L10 NiFe in P4/mmm, (110) surface, 8.7 Å film
functional: PBEsol
remark: doubtful
spin polarisation near the Fermi level: -53.59 %

full-Heusler Co2FeGe, (110) facet, film 4.1 angstroms in thickness
functional: PBE
spin polarisation near the Fermi level: -44.87 %
largest spin moment on one atom: 2.888 μB

NbCrN in P4/nmm, (100) surface, 7.5 Å film
functional: LDA
spin polarisation near the Fermi level: 11.29 %
largest spin moment on one atom: 1.223 μB

AuCoFe2 in #47, (110) facet, film 4.3 angstroms in thickness
functional: LDA
remark: doubtful
spin polarisation near the Fermi level: -70.12 %